With r2SCAN+rVV10, we obtain for tetragonal (P42/nmc) HfO₂ with Ce on 12.5% of the cation sites, the dopants occupying adjacent cation planes in turn, normal to the c axis of the polar phase (supercell of Hf₂₈Ce₄O₆₄, σij = 0 for all components) (remark: not checked against measurements; the tetragonal cell is distorted, and is tetragonal only on average) a Hill-averaged bulk modulus of 235 GPa and a modulus of rigidity (Hill average) of 83 GPa. With LDA, we obtain for an antiparallel bilayer of MoSe2 on WSe2 in AbA CbC stacking (sites lettered from the bottom, anions in capitals, strained to a common lattice, doped by two symmetric gates, carriers at 300 K, atoms held fixed) (remark: not checked against measurements) a carrier fraction in layer 1 (counted from the bottom) at 3×10¹³ cm⁻² hole doping of 0.59, a carrier fraction in layer 2 (counted from the bottom) at 3×10¹³ cm⁻² hole doping of 0.41, a carrier fraction in layer 1 (counted from the bottom) at 1×10¹³ cm⁻² hole doping of 0.61, a carrier fraction in layer 2 (counted from the bottom) at 1×10¹³ cm⁻² hole doping of 0.39, a carrier fraction in layer 1 (counted from the bottom) at 0.3×10¹³ cm⁻² hole doping of 0.62 and a carrier fraction in layer 2 (counted from the bottom) at 0.3×10¹³ cm⁻² hole doping of 0.38. Calculations on Heᵢ diffusion in AlN (aluminum nitride) (path: the lowest for long-range travel along one line, charge 0) with r²SCAN (remark: not checked against measurements) yield an activation energy for migration of 1.76 eV, a pressure derivative of the migration barrier, dE_m/dP of 2.0 Å³, a strain derivative of the migration barrier for biaxial strain in the (001) plane (tensile positive) of -132 meV/% and a strain coefficient of the migration energy under uniaxial tension along [100] of -47 meV/%. With HSE06+rVV10 on r2SCAN+rVV10 geometries, we obtain for one Ni atom on a free-standing trigonal-prismatic (1H) MoSe₂ monolayer lacking one Se atom in the upper face and the Se atom directly beneath it (remark: not checked against measurements; the top is a crossing of two electronic states) a trans-sheet penetration energy barrier measured from the as-landed position of 1.57 eV. With binary-encounter-Bethe (BEB) theory on Hartree-Fock orbitals with an ωB97M-V threshold, we obtain for gaseous SnCl2(NMe2)2 (name: dichlorobis(dimethylamido)tin) (remark: not checked against measurements) a total electron-impact ionization cross section at 70 eV of 24.1 Å², a total electron-impact ionization cross section at 100 eV of 23.5 Å², a total electron-impact ionization cross section at 200 eV of 18.5 Å², a total electron-impact ionization cross section at 500 eV of 10.8 Å² and a total electron-impact ionization cross section at 1000 eV of 6.51 Å². Calculations on the reaction Si-C + H2O → Si-OH + H-C of one molecule with one Si-C bond in amorphous Si₄₂C₁₀O₆₄ cell representing H-free SiOC with 9 at.% C (at one 1.89 Å bond picked as typical, with the attacked Si bonded to 2 O and 2 C, and the leaving C to 4 Si at angles of 84°, 103° and 112° to the bond, in the product) with r2SCAN+rVV10 (remark: the glass is a bond-switching model) yield a leaving-group distance d(Si–C_lg) at the attacked Si of 2.97 Å, an interatomic distance from the attacked Si center to the O of the reacting molecule of 1.66 Å, a d(O_molecule–H_transferred) of 3.45 Å and a distance of the transferred hydrogen atom from the leaving carbon atom of 1.11 Å. Calculations on the α-Al₂O₃(0001)-supported W_6 cluster (bare support) (prior to any reaction with the substrate) with GGA-PBEsol (remark: the same calculation in r2SCAN+rVV10 missed its lab check; the flat form isn't level) yield an energy of the heaped or upright form less the flat-lying form of -0.66 eV. Calculations on a Ta-on-Zr substitution in baddeleyite (ZrO₂) with HSE yield a minimum Ta–O interatomic distance in charge state +1 of 1.94 Å, a displacement of Ta from the lattice site in charge state +1 of 0.02 Å, a minimum Ta–O interatomic distance in charge state 0 of 2.02 Å, a displacement of Ta from the lattice site in charge state 0 of 0.03 Å, a minimum Ta–O interatomic distance in charge state -1 of 2.10 Å and a displacement of Ta from the lattice site in charge state -1 of 0.07 Å. Calculations on Ge dangling bond back-bonded to two Ge and one O near the SiO₂/Ge(001) interface (0.6 Å into the Ge from interface 1, total charge +1, reaction: Ge-H + H in a bond of the channel → bare Ge + H2) with r2SCAN + harmonic transition-state theory (remark: one path at one site in one model; an end point may not be fully relaxed; only H's modes are counted, with one too many at the saddle; no tunnelling; not checked against measurements) yield a KIE (kH/kD) of the forward reaction at 125 °C of 2.0 and a KIE (kH/kD) of the forward reaction at 400 °C of 1.4. Calculations on a shorted capacitor of wurtzite Ga0.67Sc0.33N (0001) between Ti-ended TiN(111) electrodes (8 cation planes thick, ordered alloy with zigzag chains of the rarer cation, rock-salt TiN strained to fit the film, single domain) with PBEsol on r2SCAN+rVV10 geometries (remark: the same calculation in r2SCAN+rVV10 missed its lab check; an interface reacted; includes any change in the interface's bonding) yield a Φn(P away from electrode) − Φn(P toward electrode) of 0.68 eV. With r2SCAN+rVV10, we obtain for polar orthorhombic (Pca21) Hf₀.₅Zr₀.₅O₂ with La on 6.25% of the cation sites and Ta on 6.25% of the cation sites ((001) film, equibiaxial strain -2%, one SQS realization, cell contents Hf₁₄Zr₁₄La₂Ta₂O₆₄) an effective CN of Ta of 6.6, an average bond length of Ta of 2.036 Å, an effective CN of O of 3.3 and an average bond length of O of 2.122 Å. Calculations on gaseous SiCl(OEt) (name: chloro(ethoxo)silicon) with ωB97M-V without VV10//ωB97X-D3(BJ) (remark: not checked against measurements) yield a mean static electronic polarisability of 10.8 Å³. Calculations on a vacancy of As next to a vacancy of Ga in zinc-blende GaAs (F-43m) (charge -1, spin 1/2, about Cs symmetry, nucleus: Ga with 3 As at 2.47 Å, with the most spin) with HSE (remark: this charge is never the stable one; the isotropic part lacks core polarization) yield a ⁶⁹Ga A-tensor eigenvalue of least magnitude of 1056 MHz, a ⁶⁹Ga principal hyperfine coupling constant (second largest in magnitude) of 1058 MHz and a ⁶⁹Ga A-tensor eigenvalue of largest magnitude of 1284 MHz. Calculations on a C atom (in C4H10Al; bonded to 2 H, C and Al; one of 2 alike) of reacted AlEt3 (split into C4H10Al (on O) and C2H5 (on Si)) on dried amorphous SiO2, with strained, exposed Si and 1.4 free OH per nm² (coverage 0.69 per nm²) with HSE06 ΔSCF on r2SCAN+rVV10 geometries (remark: its lab check passed, but had no case like this; one small patch, and a learned potential made the glass; the surface is metastable, as it has a lower form; other products may be lower) yield a C 1s BE (vs. E_vac of the adsorbate-free surface, one-point calibration to experiment) of 289.21 eV. With r²SCAN, we obtain for an In atom (bonded to 6 O; 3.97 Å from the defect) at an O vacancy holding two H (charge +2; as one H on metal and a hydroxyl; the missing O was bonded to 1 In and 3 Zn; nearest metals Zn at 2.0 Å, Zn at 2.3 Å, Zn at 2.4 Å, In at 2.4 Å and Zn at 3.2 Å) in amorphous In-Zn mixed oxide with a molar In-to-Zn ratio of 1:3 (remark: not checked against measurements; a learned potential made the glass; without the cell's charged background, about 0.2 eV higher per unit of positive charge; with the core hole its sign may differ) an initial-state ΔBE(In 1s) vs. the In mean in the defect-free film of 0.04 eV and an initial-state In 1s core-level binding energy shift relative to the same atom in the defect-free structure of 0.18 eV. Calculations on [GaCl₂(H₂O)₄]+ (solvent: water) (octahedral structure, 2S + 1 = 1) with B3LYP-D4/C-PCM with 12 explicit outer waters yield an average Ga–Cl bond length of 2.340 Å, a mean bond length ⟨Ga–Ow⟩ of 2.029 Å, a number of H-bonds donated to outer-shell waters of 7 and a H-bond count with outer waters (solute as acceptor) of 1. Calculations on the gas-phase dissociation CoFCl2⁻ → CoCl2⁻ + F with ωB97M-V//ωB97X-D3(BJ) (remark: not checked against measurements) yield a dissociation energy at 0 K of 4.52 eV. With ωB97M-V//ωB97X-D3(BJ), we obtain for the gas-phase ion-pair formation e⁻ + Si(vinyl)Cl2 → Si(vinyl)Cl⁺ + Cl⁻ + e⁻ (remark: not checked against measurements) a reaction threshold energy from thermochemistry at 0 K of 8.08 eV. Calculations on the reaction CHC(O)CC(C)O* → CC(O)CC(C)O* + H* on Mo(321) with harmonic transition-state theory on rev-vdW-DF2 (remark: this method missed its lab check on barriers) yield a log10(kf/s⁻¹) at 200 °C of 5.1, a log10(kf/s⁻¹) at 300 °C of 6.5, a log10(kf/s⁻¹) at 400 °C of 7.5 and a log10 kb (s⁻¹ per site, unit coverages) at 300 °C of 6.0. Calculations on the initial uptake of MoOF4 with no inhibitor on bare Mo(110) versus β-Si3N4(0001) with 6.0 OH and 6.0 NH per nm² (precursor at 10 Pa) with transition-state theory on rev-vdW-DF2//r2SCAN+rVV10 (no better than guessing on published processes) (remark: this method missed its lab check on sticking probabilities; first steps on ideal surfaces, not a film's selectivity; the slab has a lower form; this approach missed its lab check on selectivity; uptake on Mo(110) may be too high; uptake on hydroxylated Si3N4 is rough) yield a lg of the uptake rate on Mo(110) relative to that on hydroxylated Si₃N₄, at 250 °C of 6.5, a lg of the uptake rate on Mo(110) relative to that on hydroxylated Si₃N₄, at 400 °C of 5.9 and a lg of the uptake rate on Mo(110) relative to that on hydroxylated Si₃N₄, at 550 °C of 5.4. With r²SCAN, we obtain for an O atom (neighbours Ga at 1.75 Å (which has 3 O), Ga at 1.78 Å (4 O); 3.68 Å from the defect) at an O vacancy holding one H (charge 0; as H on metal; the missing O was bonded to 2 Ga and 2 Zn; nearest metals Zn at 1.9 Å, Ga at 2.1 Å, Ga at 2.1 Å, Zn at 2.3 Å and Zn at 3.2 Å) in amorphous Ga-Zn mixed oxide with a molar Ga-to-Zn ratio of 1:1 (remark: not checked against measurements; a learned potential made the glass; this form is never the stable one in HSE06) a contact hyperfine parameter for O-17 of -22.3 MHz, a smallest-magnitude principal value of the ¹⁷O hyperfine tensor of 4.4 MHz, an intermediate-magnitude principal value of the ¹⁷O hyperfine tensor of 5.1 MHz and a ¹⁷O hyperfine principal value (largest in magnitude) of -76.4 MHz. With harmonic transition-state theory on RPBE//rev-vdW-DF2, we obtain for SiBr₃I(ads) → SiBr₃(ads) + I(ads) on Si-terminated TaSi₂(101̄2) (remark: the surface itself rearranges) a log10 kb (s⁻¹ per site, unit coverages) at 300 °C of 1.9. Calculations on Cu(P(CH₃)₃)* → Cu* + P(CH₃)₃* on Cu(111) with optB88-vdW//rev-vdW-DF2 (remark: this method puts whole depositions too far uphill) yield a reaction energy with each species adsorbed separately of 0.17 eV. With r2SCAN with semicore states, we obtain for an O atom (bonded to 2 In and 1 Ga at 1.84 to 2.14 Å) in amorphous InGaZnO₄ with a low mass density of 4.75 g cm⁻³ (sample 2, generated by quenching, no defect introduced) (remark: such values missed their lab check; a learned potential made the glass) an electric quadrupole coupling constant C_Q of the O-17 nucleus of 4.24 MHz.